Calculated properties

* Ti₂PdAg (Fm3̄m): HSE computed E_gap 0.0 eV
* Zn3HgS3Se (Amm2): MS0 me* 0.14 m₀
* VW₂N₃ (R32): r²SCAN resistivity ρ at 300 K 18 μΩ·cm
* Ga₃P₂As (P3m1), -1.5% (0001) biaxial strain: GGA-PBEsol (remark: without LO-TO splitting) highest Γ-point phonon frequency 371 cm⁻¹
* TiMo₂TaSi₄ (Pmm2), [010] axis strained uniaxially by +3%: GGA-PBEsol computed E_gap 0.0 eV
* beta-BaHfP₂O₈, +1.5% (0001) biaxial strain: revPBE0 computed E_gap 6.8 eV
* BaPdSnSi₂ (I4mm): r²SCAN density 6.173 g/cm³, mean nearest-neighbor separation 2.738 Å, lattice constant a 4.615 Å, lattice parameter c 10.57 Å, average of the 5 shortest interatomic distances from the Sn site 2.792 Å
* TiWAl (Fmm2): GGA-PBEsol atomic volume 16 Å³ per atom
* LaAgCdSb₂ (P3m1), under 3 GPa pressure: r²SCAN wavenumber of the lowest-lying optical phonon at the Brillouin zone centre (negative if imaginary) 46.17 cm⁻¹
* Cs2NaGaBr6 (Fm-3m): r²SCAN+D3(BJ)-ATM wavenumber of the lowest-lying optical phonon at the Brillouin zone centre (negative if imaginary) 26.83 cm⁻¹, average ε∞ 3.269, directionally averaged long-wavelength refractive index 1.808, birefringence n∥ − n⊥ relative to the optic axis 0.000
* ordered Sn₀.₅Ge₀.₅ (P3̄m1), +0.8% (0001) biaxial strain: BEEF-vdW near-Fermi-level density of states (DOS, window half-width ≈ 0.2 eV) 0.234 states/eV per atom, Fermi-surface average of vF 3.701 10⁵ m/s, E_strain 0.891 meV per atom, average in-plane normal stress (+ tensile, − compressive) 0.639 GPa
* In₄HgSeTe₂ (P2/m), under 1 GPa pressure: HSE atomic volume 28 Å³ per atom